Computed values

CaAgRhH6 (F-43m), +1.5% uniaxial strain along [001], other dimensions held; DFT-PBEsol; energy relative to the unstrained structure: 0.643 meV atom⁻¹; stress along the uniaxial loading direction (positive for tension): 1.486 GPa
PbO2 (lead dioxide) (#87), uniaxial strain ε = -1.5% along [110]; DFT-PBEsol; energy relative to the unstrained structure: 0.355 meV atom⁻¹; stress along the uniaxial loading direction (positive for tension): -0.466 GPa
SrLi2SiTe4 (#121), +1.6% equibiaxial strain in (001); DFT-PBEsol; energy relative to the unstrained structure: 2.412 meV atom⁻¹; mean in-plane stress (negative in compression): 0.821 GPa
V2Pd8NiRu (#12), uniaxial strain ε = +0.8% along [010]; PET-OMat-S (machine-learned potential); energy relative to the unstrained structure: 0.472 meV atom⁻¹; stress along the uniaxial loading direction (positive for tension): 1.319 GPa
Sc4HfTiIn6 (#139), +1.5% equibiaxial strain in (001); PET-OMat-S (machine-learned potential); energy relative to the unstrained structure: 2.494 meV atom⁻¹; mean in-plane stress (negative in compression): 1.166 GPa
B1 indium nitride, uniaxial strain ε = +1% along [111]; r²SCAN+rVV10; energy relative to the unstrained structure: 1.166 meV atom⁻¹; stress along the uniaxial loading direction (positive for tension): 3.212 GPa
K3ZnF6 (P-1), -3% biaxial strain in the (001) plane; HSE03; energy relative to the unstrained structure: 3.889 meV atom⁻¹; mean in-plane stress (negative in compression): -1.266 GPa
HfIn3N4 (#221), +0.8% equibiaxial strain in (110); GFN1-xTB (tight binding); energy relative to the unstrained structure: 1.370 meV atom⁻¹; mean in-plane stress (negative in compression): 1.797 GPa
zinc-blende beryllium sulfide, +2% equibiaxial strain in (111); DFT-r2SCAN; energy relative to the unstrained structure: 7.991 meV atom⁻¹; mean in-plane stress (negative in compression): 4.388 GPa
SnGe3S2Se2 (#160), -1.5% equibiaxial strain in (0001); DFT-PBEsol; energy relative to the unstrained structure: 3.074 meV atom⁻¹; mean in-plane stress (negative in compression): -1.518 GPa
SrCuTeF (#129), uniaxial strain ε = +2.4% along [100]; DFT-r2SCAN; energy relative to the unstrained structure: 3.121 meV atom⁻¹; stress along the uniaxial loading direction (positive for tension): 2.002 GPa
MgZn3S2Se2 (#160), uniaxial strain ε = +0.5% along [0001]; BEEF-vdW; energy relative to the unstrained structure: 0.130 meV atom⁻¹; stress along the uniaxial loading direction (positive for tension): 0.461 GPa
moncheite (platinum ditelluride), uniaxial strain ε = -1% along [11-20]; PET-OMat-S (machine-learned potential); energy relative to the unstrained structure: 0.757 meV atom⁻¹; stress along the uniaxial loading direction (positive for tension): -0.957 GPa
Al3PSb2 (#119), -1.5% equibiaxial strain in (001); DFT-PBEsol; energy relative to the unstrained structure: 3.515 meV atom⁻¹; mean in-plane stress (negative in compression): -1.464 GPa
Y2O2Te (yttrium oxytelluride) (#139), -0.8% equibiaxial strain in (110); PET-OMAD-S (machine-learned potential); energy relative to the unstrained structure: 1.414 meV atom⁻¹; mean in-plane stress (negative in compression): -1.670 GPa
Sr2Bi2O7 (#74), -1% equibiaxial strain in (010); DFT-PBEsol; energy relative to the unstrained structure: 1.792 meV atom⁻¹; mean in-plane stress (negative in compression): -1.921 GPa
Mg2Si (magnesium silicide) (#225), strained +3% in shear between [001] and [110]; LAK; energy relative to the unstrained structure: 3.247 meV atom⁻¹; τ: 1.653 GPa
stannite CZTS, uniaxial strain ε = +2.25% along [100]; N12; energy relative to the unstrained structure: 1.530 meV atom⁻¹; stress along the uniaxial loading direction (positive for tension): 1.249 GPa
rutile magnesium fluoride (#136), strained +1.5% in shear between [001] and [110]; DFT-PBEsol; energy relative to the unstrained structure: 0.407 meV atom⁻¹; τ: 0.795 GPa
TiMoSi3C5 (#156), -1% equibiaxial strain in (0001); PET-OMat-S (machine-learned potential); energy relative to the unstrained structure: 2.549 meV atom⁻¹; mean in-plane stress (negative in compression): -3.576 GPa
GaAlP2 (R-3m), +3% biaxial strain in the (0001) plane, other dimensions held; DFT (LDA); energy relative to the unstrained structure: 21.06 meV atom⁻¹; mean in-plane stress (negative in compression): 5.248 GPa
LiLa2CuO2S2 (#115), -1.6% equibiaxial strain in (100); r²SCAN+D4; energy relative to the unstrained structure: 4.681 meV atom⁻¹; mean in-plane stress (negative in compression): -2.838 GPa
WAl5 (#155), uniaxial strain ε = +1.2% along [1-100]; PET-MAD-S 1.6 (machine-learned potential); energy relative to the unstrained structure: 1.124 meV atom⁻¹; stress along the uniaxial loading direction (positive for tension): 1.927 GPa
Be2SnSiAs4 (#82), -0.8% equibiaxial strain in (110); DFT-PBEsol; energy relative to the unstrained structure: 1.352 meV atom⁻¹; mean in-plane stress (negative in compression): -1.347 GPa